Simulation summary

Compound, Space group, System, Theory, Remark, Result
alpha-GaN, -, "gallium-site rhodium (Rh(Ga)), charge -1, spin 3/2, about C3v symmetry, nucleus: Ga with 4 N at 1.93 to 1.95 Å, 6.38 Å from the atom with the most spin, mean of 6 alike", PBEsol on HSE06 geometries, "the sign means little, as η is near 1", e²qQ/h for ⁶⁹Ga -3.65 MHz
beta-Ga2O3, C2/m, "S on O's site next to a vacancy of O, on the O site with 3 Ga neighbours at a mean 1.91 Å and the O site with 3 Ga neighbours at a mean 1.91 Å, net spin 1 μB at charge +1 and 0 μB at charge 0, in a metastable form at charge 0", DFT-HSE06, one charge is never the lowest (negative U), mass-weighted displacement ΔQ between charge states +1 and 0 5.30 amu^½ Å; maximum atomic displacement between charge states +1 and 0 0.53 Å
F-decorated N dangling bond with two Si neighbours near the interface of Si3N4 on the polar surfaces of GaN, -, "2.7 Å into the amorphous Si3N4 from interface 1, the Ga face, (0001), of GaN against Si3N4", DFT-HSE06, one site in one model, "total spin magnetisation in charge state 0 0.00 Bohr magnetons; shortest bond distance from the F atom, to a neighbouring N, charge state 0 1.420 Å; intrinsic atomic orbital charge, F atom, q = 0 -0.22 e"
Rh(C2H4)2_ad on the RhAl(110) facet terminated by both Al and Rh in the presence of 11.9 preadsorbed aluminum atoms per nm², -, 1.01 nm² cell, rev-vdW-DF2, -, nearest-neighbour Rh_ads–Al_surf distance 2.44 Å; longest rhodium-carbon bond length in the adsorbate 2.29 Å; C–C bond length in the adsorbate 1.39 Å
2D α-In2Se3-like AlInS2Se with the bottom-to-top atomic sequence S-Al-Se-In-S, -, "the polar form is the one with its fourfold metal below, in a form with sixfold metals and the middle anion centred (AbCaB), on the polar form's lattice", DFT-r2SCAN, not checked against measurements, relative energy with respect to the polar structure 211.34 meV per 5-atom cell
the reaction (CH3)3CNH2* + O* → CH3C(CH2)(CH3)NH2* + OH* on Mo(110) precovered with 10.7 O per nm², -, 1.12 nm² cell, harmonic transition-state theory on rev-vdW-DF2, "this method missed its lab check on clean surfaces' barriers; the layer has a lower arrangement that the search missed; the layer rearranges into a higher form than its reference, and a lower one may exist; may be too fast, as any rise to the separated fragments isn't counted", "log10 of the site-normalized forward rate constant in s⁻¹ at unit coverages, 200 °C -2.9; log10 of the site-normalized forward rate constant in s⁻¹ at unit coverages, 300 °C -0.2; log10 of the site-normalized forward rate constant in s⁻¹ at unit coverages, 400 °C 1.6"
bare Rh(111), -, "W atom (in Cl4W; bonded to 4 Cl, and to 3 Rh of the surface) of the adsorbed product of the step WCl5 → WCl4* + Cl*, coverage 1.01 per nm²", RPBE ΔSCF on r2SCAN+rVV10 geometries, not checked against measurements; the product may have lower forms; less sure for a transition metal in a compound, shift in W 4f7/2 core ionisation energy (binding energy plus adsorbate-free surface work function) relative to tungsten attached to 6 F in WF6 gas -7.77 eV
ordered Hf0.5Zr0.5O2, Pc, "defect pair of hafnium-site magnesium and hafnium-site tungsten (Mg(Hf)–W(Hf)), polar orthorhombic phase, Hf and Zr in alternate (001) planes, charge -2, spin 1, about C1 symmetry, nucleus: Zr with 7 O at 2.03 to 2.26 Å, 3.4 Å from the atom with the most spin", r2SCAN on HSE06 geometries, hardly checked against measurements for such a metal; the isotropic part lacks core polarization; in a test radical the isotropic part was over 25% off the all-electron value, axial hyperfine parameter b of ⁹¹Zr (defined by A∥ = a + 2b) 0.32 MHz